When I41/amd Sn(110) on Pmc21 AlInN2(010) [wurtzite (10-10)], fit 2 is calculated with r2SCAN+rVV10, the minimum atom–atom distance between film and substrate is 2.18 Å and the interfacial dipole energy is 0.378 eV.
We ran r2SCAN+rVV10 on a film of LaCuO₃(011̄2) (R3̄c) on Cu₂ZnSnSe₄(100) (I4̄) and found that its minimum atom–atom distance between film and substrate is 1.79 Å and its interfacial dipole energy is 1.71 eV.
We ran r2SCAN+rVV10 on Pm-3m VTc(100) on P42/mcm AgTaF6(001) and found that its minimum atom–atom distance between film and substrate is 1.96 Å and its interfacial dipole energy is -0.134 eV.
We ran r2SCAN+rVV10 with HSE06 band edges on RuS₂(100) (Pa3̄) covered by KMgF₃(100) (Pm3̄m) and found that its valence band lineup (KMgF₃ measured from RuS₂) is -2.80 eV and its conduction band lineup (KMgF₃ measured from RuS₂) is 5.25 eV.
When the interface between CaZr and ZrO₂ is calculated with r²SCAN (remark: a learned potential made the glass; this method failed a lab check: effective work function on HfO₂), the WF_eff is 3.59 eV.
When the junction between ZnSe₀.₅Te₀.₅ and ZnSe grown on GaAs(001) is calculated with HSE06 + spin-orbit coupling, the conduction band lineup (ZnSe measured from ZnSe₀.₅Te₀.₅) is -0.347 eV, the valence band lineup (ZnSe₀.₅Te₀.₅ measured from ZnSe) is 0.750 eV, the computed band gap Eg of ZnSe₀.₅Te₀.₅ is 1.92 eV and the computed band gap Eg of ZnSe is 2.32 eV.
When NaF(100) (Fm3̄m) covered by SiC(110) (F4̄3m) is calculated with r2SCAN+rVV10 with HSE06 band edges, the valence band lineup (SiC measured from NaF) is 3.81 eV and the conduction band lineup (SiC measured from NaF) is -2.80 eV.
We ran r2SCAN+rVV10 on a film of Ir(110) (Fm3̄m) on Li₃P(101̄0) (P6₃/mmc), lattice match 3 (remark: this method failed a lab check: work of separation) and found that its work of separation per unit area is 2.77 J/m2.
We ran r2SCAN+rVV10 on a film of MoC(101̄0) (P6̄m2) on CaIn₂P₂(0001) (P6₃/mmc) (remark: this method failed a lab check: work of separation) and found that its work of separation per unit area is 2.32 J/m2.
When the junction between GaAs and In₀.₁₂₅Al₀.₃₁₂₅Ga₀.₅₆₂₅As grown on GaAs(001) is calculated with HSE06 + spin-orbit coupling, the conduction band lineup (In₀.₁₂₅Al₀.₃₁₂₅Ga₀.₅₆₂₅As measured from GaAs) is 0.150 eV, the valence band lineup (GaAs measured from In₀.₁₂₅Al₀.₃₁₂₅Ga₀.₅₆₂₅As) is 0.116 eV, the computed band gap Eg of GaAs is 1.30 eV and the computed band gap Eg of In₀.₁₂₅Al₀.₃₁₂₅Ga₀.₅₆₂₅As is 1.57 eV.
We ran r2SCAN+rVV10 with HSE06 band edges on AlP(110) (F4̄3m) covered by Si₂N₂O(110) (Cmc2₁) and found that its valence band lineup (Si₂N₂O measured from AlP) is -1.33 eV and its conduction band lineup (Si₂N₂O measured from AlP) is 3.06 eV.
We ran r2SCAN+rVV10 with HSE06 band edges on ZrO₂(001) (P4₂/nmc) covered by CsAuCl₃(001) (I4/mmm) and found that its valence band lineup (CsAuCl₃ measured from ZrO₂) is 2.56 eV and its conduction band lineup (CsAuCl₃ measured from ZrO₂) is -2.30 eV.